Q: What does r2SCAN+rVV10 give for PdC10N2H10I2 (space group C2/m)?
A: The K/G is 2.55, the longitudinal sound velocity v_L is 2.38 km s⁻¹, the transverse wave speed c_T is 1.21 km s⁻¹, the Debye sound velocity v_D is 1.35 km s⁻¹, the Debye temperature θ_D is 173 K and the κ_min is 0.49 W/m·K.

Q: What does r²SCAN give for fluorite-type PtGa₂?
A: The reflectivity (450 nm) is 36 %, the reflectivity (550 nm) is 74 %, the reflectivity (633 nm) is 84 % and the reflectivity (650 nm) is 85 %.

Task: estimate the r²SCAN result for orthorhombic Ti₆VRh₅ (space group Immm).
Answer: absorption cross section per unit volume of a small sphere in water from 400 to 700 nm 14 μm²/μm³ and absorption cross section per unit volume of a small sphere in water from 700 to 1350 nm 3.4 μm²/μm³

Task: estimate the r²SCAN result for tetragonal Sc₅Mg₂Ni₂Cu (space group P4/mbm).
Answer: electronic density of states at the Fermi level N(E_F) 0.63 per eV per atom